DFT results

hexagonal lithium aluminum layered double hydroxide chloride by r2SCAN+rVV10 and r2SCAN -> electron–LO-phonon coupling constant αe 3.14, electron polaron binding energy 210 meV, polaron mass for electrons 1.1 m0, hole polaron coupling constant (Froehlich alpha) 9.11, average LO phonon energy 64 meV
Y3Si3O10F [P21/c] by r2SCAN -> electron–LO-phonon coupling constant αe 2.65, electron polaron binding energy 183 meV, polaron mass for electrons 1.1 m0, average LO phonon energy 66 meV
HgCdS2 [Pna21] by r2SCAN+rVV10 and r2SCAN -> electron–LO-phonon coupling constant αe 0.463, electron polaron binding energy 13 meV, polaron mass for electrons 0.094 m0, hole polaron coupling constant (Froehlich alpha) 1.30, binding energy E_pol of a hole polaron 36 meV, average LO phonon energy 27 meV
BaGe2F6 [C2/c] by r2SCAN -> electron–LO-phonon coupling constant αe 7.54, hole polaron coupling constant (Froehlich alpha) 8.56, average LO phonon energy 34 meV
MgHgCd2Se4 [I-42m] by r2SCAN+rVV10 and r2SCAN -> electron–LO-phonon coupling constant αe 0.578, electron polaron binding energy 12 meV, polaron mass for electrons 0.12 m0, hole polaron coupling constant (Froehlich alpha) 1.46, binding energy E_pol of a hole polaron 30 meV, average LO phonon energy 20 meV
MgCd2Te3 [Cc] by r2SCAN+rVV10 and r2SCAN -> electron–LO-phonon coupling constant αe 0.424, electron polaron binding energy 9.8 meV, polaron mass for electrons 0.15 m0, hole polaron coupling constant (Froehlich alpha) 0.938, binding energy E_pol of a hole polaron 22 meV, polaron-renormalized hole effective mass 0.78 m0
Tl2PdCl4 [P4/mmm] by r2SCAN+rVV10 and r2SCAN -> electron–LO-phonon coupling constant αe 5.13, electron polaron binding energy 79 meV, hole polaron coupling constant (Froehlich alpha) 3.80, binding energy E_pol of a hole polaron 57 meV, polaron-renormalized hole effective mass 1.3 m0, average LO phonon energy 14 meV
NbTaBaS6 [P3] by r2SCAN+rVV10 and r2SCAN -> electron–LO-phonon coupling constant αe 2.09, electron polaron binding energy 52 meV, polaron mass for electrons 2.1 m0, hole polaron coupling constant (Froehlich alpha) 1.87, binding energy E_pol of a hole polaron 46 meV, polaron-renormalized hole effective mass 1.7 m0
C2H3CuN4 [P21/c] by r2SCAN+rVV10 and r2SCAN -> electron–LO-phonon coupling constant αe 1.22, electron polaron binding energy 68 meV, polaron mass for electrons 2.0 m0, average LO phonon energy 55 meV
CaGe4O9 [C2] by r2SCAN -> electron–LO-phonon coupling constant αe 2.05, electron polaron binding energy 130 meV, polaron mass for electrons 0.54 m0, average LO phonon energy 62 meV
Mg(NO3)2·2H2O [P21/c] by r2SCAN+rVV10 and r2SCAN -> electron–LO-phonon coupling constant αe 7.15, hole polaron coupling constant (Froehlich alpha) 9.87, average LO phonon energy 66 meV
GaZn2AgSe4 [I-42m] by r2SCAN -> electron–LO-phonon coupling constant αe 0.307, electron polaron binding energy 8.9 meV, polaron mass for electrons 0.12 m0, hole polaron coupling constant (Froehlich alpha) 0.731, binding energy E_pol of a hole polaron 21 meV, average LO phonon energy 29 meV